Calculated properties

According to PBEsol, a neutral missing In atom in hexagonal AlGaIn2O6 [P-6m2] (calculated in a cell of 30 atoms) has an average outward displacement of the defect's nearest neighbors of 0.250 angstrom and a maximum change in position of a host atom of 0.267 angstrom. At the LDA level, a sheet of monoclinic S4SnZr [P2/m] (layer count 1) (remark: doubtful: the gap is so narrow that the bands may be crossed or inverted) shows a calculated lowest direct bandgap of 0.731 eV.